Calculated properties

gas-phase reaction Hf(NHiPr)(NMe2)3 → HfH(NMe2)3 + HN=CMe2 by ωB97M-V//PBE0-D3(BJ) (remark: not checked against measurements) → reaction enthalpy ΔHr at T = 298 K 172.4 kJ/mol, reaction free energy at 298 K and 1 bar 120 kJ/mol, reaction free energy at 500 K and 1 bar 82 kJ/mol, reaction free energy at 700 K and 1 bar 43 kJ/mol
a-InGaZnO4 at a low density of 5.24 g/cm³, Ga atom (bonded to 5 O at 1.86 to 2.25 Å), defect-free, quenched sample 2 by r²SCAN (remark: such values missed their lab check; a learned potential made the glass) → ⁷¹Ga NMR quadrupolar coupling parameter C_Q -10.8 MHz, electric-field-gradient (EFG) asymmetry η 0.35